Computed values

When a Ga atom (bonded to 4 O; 3.11 Å from the defect) at an O vacancy holding one H (charge +1; as H on metal; the missing O was bonded to 1 In and 2 Zn; nearest metals Zn at 1.8 Å, In at 2.2 Å, Zn at 2.3 Å, In at 2.8 Å and Ga at 3.1 Å) in InGaZnO₄ quenched into the amorphous state at 270 K ps⁻¹ is calculated with r2SCAN (remark: such values missed their lab check; a learned potential made the glass; includes a lasting rearrangement of the glass), the quadrupole coupling C_Q of ⁷¹Ga is -20.1 MHz and the field-gradient asymmetry η is 0.33.